DFT results

| Formula | Symmetry | Theory | Result |
|---|---|---|---|
| Zn2Sn2C3 | R3m | PBEsol | density ρ 6.689 g/cc; avg. NN distance r_NN 2.103 angstrom; lattice parameter a 3.529 angstrom; unit-cell edge length c 27.90 angstrom; mean distance d_avg of the 4 nearest atoms from the Sn site 2.207 angstrom |
| Zn3SSe2 | Cmcm | PBE | density ρ 3.852 g/cc; avg. NN distance r_NN 2.359 angstrom; lattice parameter a 4.012 angstrom; cell length b 6.949 angstrom; unit-cell edge length c 23.88 angstrom; mean radius of the first coordination shell around the zinc site 2.465 angstrom |